Computed values

- ZrTaW14 (Cmmm), point defect Vac_{W} (q = 0) (site 6 of 6), 32-site supercell: r²SCAN largest displacement of a host atom 0.142 Å